Relaxed structures from a DFT study of B substituting for Si at the coincidence interface of tetragonal WSi2(110) with Si-terminated 3C-SiC(111)

They can include metastable forms and reference structures, such as a clean host or a free molecule. Learned potentials proposed many of the starting structures, and made any amorphous part.

A slab (BC36Si83W24, net moment 3.8 μB), relaxed in r2SCAN with the first 30 atoms held:
144
Lattice="9.0288 0 0 4.4595 7.8506 0 0 0 34.72" pbc="T T F"
Si 7.448 2.585 14.011
Si 13.433 7.814 14.011
Si 4.469 2.589 14.061
Si 10.497 2.604 14.068
Si 5.922 5.197 14.061
Si 11.966 5.221 14.061
Si 8.931 5.202 14.188
Si 7.412 7.81 14.188
Si 10.431 7.822 14.177
C 8.975 1.719 14.557
C 4.418 4.321 14.622
C 2.96 1.752 14.811
C 5.986 1.759 14.758
C 7.391 4.272 14.752
C 10.493 4.323 14.811
C 5.844 6.931 14.752
C 8.92 6.942 14.765
C 11.994 6.95 14.758
Si 8.912 1.682 16.43
Si 4.374 4.296 16.503
Si 4.36 1.635 16.777
W 6.633 2.964 16.818
Si 11.082 5.598 16.777
W 4.332 6.918 16.818
Si 2.108 0.339 16.876
Si 6.671 0.378 16.922
W 2.113 2.98 16.853
Si 8.843 4.28 16.876
Si 6.616 5.601 16.881
W 8.863 6.908 16.993
B 5.968 1.715 5.491
Si 5.98 0.032 6.517
Si 4.508 2.561 6.509
Si 7.418 2.564 6.525
Si 10.48 2.597 6.503
Si 5.951 5.217 6.484
Si 8.959 5.21 6.5
Si 11.958 5.209 6.487
Si 7.429 7.823 6.492
Si 13.457 7.824 6.496
C 2.97 1.718 7.105
C 8.966 1.72 7.107
C 4.449 4.326 7.081
C 7.449 4.328 7.108
C 10.463 4.338 7.134
C 5.932 6.951 7.132
C 8.945 6.962 7.11
C 11.941 6.96 7.099
C 5.962 1.717 7.346
Si 2.966 1.715 9.022
Si 8.969 1.717 9.024
Si 4.446 4.33 8.997
Si 7.449 4.334 9.025
Si 10.462 4.339 9.03
Si 5.933 6.952 9.029
Si 8.938 6.957 9.029
Si 11.94 6.954 9.018
Si 5.959 1.715 9.131
C 2.948 3.463 9.644
C 4.423 6.071 9.632
C 1.458 0.848 9.65
C 4.449 0.83 9.714
C 7.479 0.832 9.683
C 5.943 3.478 9.677
C 8.96 3.463 9.657
C 7.442 6.079 9.671
C 10.439 6.082 9.674
Si 2.948 3.463 11.537
Si 5.946 3.47 11.548
Si 4.423 6.074 11.526
Si 1.458 0.847 11.551
Si 4.451 0.824 11.602
Si 7.472 0.833 11.556
Si 8.962 3.463 11.553
Si 7.442 6.081 11.585
Si 10.431 6.084 11.583
C 7.451 2.586 12.143
C 13.442 7.811 12.143
C 4.447 2.577 12.182
C 10.484 2.597 12.173
C 5.932 5.21 12.18
C 8.94 5.187 12.246
C 11.944 5.208 12.174
C 10.437 7.823 12.248
C 7.399 7.822 12.255
Si 10.026 2.33 19.028
Si 3.221 3.625 19.024
W 3.254 1.013 19.135
W 7.768 1.016 19.143
Si 5.502 2.343 19.059
Si 7.74 3.605 19.079
W 5.479 4.939 19.118
W 9.995 4.943 19.135
Si 7.726 6.247 19.144
Si 12.262 6.241 19.059
Si 5.436 7.564 19.079
Si 9.984 7.561 19.143
Si 2.132 0.367 21.361
Si 6.658 0.37 21.362
Si 4.368 1.668 21.364
Si 8.889 1.669 21.369
W 2.11 2.978 21.37
W 6.622 2.977 21.379
Si 4.359 4.287 21.354
Si 8.879 4.287 21.361
Si 6.59 5.586 21.36
Si 11.115 5.588 21.364
W 4.337 6.902 21.379
W 8.854 6.903 21.398
W 3.254 1.009 23.632
W 7.773 1.019 23.645
Si 5.501 2.324 23.637
Si 10.019 2.326 23.634
Si 3.224 3.627 23.645
Si 7.75 3.632 23.643
W 5.483 4.941 23.623
W 9.991 4.946 23.632
Si 7.731 6.25 23.645
Si 12.245 6.25 23.637
Si 5.464 7.559 23.643
Si 9.978 7.557 23.652
W 2.133 2.992 25.836
Si 6.659 0.371 25.945
Si 4.365 1.664 25.937
W 6.619 2.982 25.871
Si 4.351 4.282 25.906
Si 6.609 5.596 25.908
Si 11.111 5.588 25.937
W 4.341 6.896 25.872
W 8.855 6.904 25.887
Si 2.112 0.394 25.961
Si 8.905 1.678 25.967
Si 8.893 4.256 25.961
W 5.462 4.929 28.017
W 3.243 0.998 28.087
W 7.779 1.023 28.079
W 9.977 4.941 28.087
Si 5.513 2.366 28.193
Si 3.184 3.603 28.188
Si 7.678 3.646 28.225
Si 7.709 6.237 28.189
Si 12.287 6.239 28.193
Si 5.441 7.49 28.225
Si 9.956 7.545 28.182
